DFT results

- intermetallic TaCu2 (P6/mmm, #191), (11-20) surface, 10.5 Å film: DFT-PBEsol specific surface energy 2.53 J m⁻²
- intermetallic VIr5 (Amm2, #38): SevenNet-0 (machine-learned potential) atomic volume 14.3 Å^3/atom
- strontium copper hafnium selenide (Sr2Cu2HfSe5) (C2/m, #12), (010) surface, 8.0 Å film: DFT-PBEsol specific surface energy 0.54 J m⁻²
- Zr3Ir2NiZnAl2 (Amm2, #38), (010) surface, 6.1 Å film: DFT-r2SCAN density of states within about 0.2 eV of the Fermi energy 0.692 states/eV per atom
- intermetallic ZnGa4Al5 (P-1, #2), tin at the gallium position (site 2 of 2), 1 in 20: DFT-r2SCAN density of states within about 0.4 eV of the Fermi energy 0.340 states/eV per atom
- cobalt copper oxide (CoCuO3) (R-3, #148): MS-B86bl density of states within about 0.4 eV of the Fermi energy 0.782 states/eV per atom
- Al2NP (R3m, #160), (11-20) surface, 8.7 Å film: DFT-r2SCAN average nearest-neighbor distance ⟨d_NN⟩ 1.976 angstrom, film thickness (nucleus to nucleus) 7.946 angstrom, smallest interatomic separation 1.805 angstrom
- ZrS2IBr (P-1, #2), 2D form, 1 layer: TM conduction band minimum below the vacuum level 4.58 eV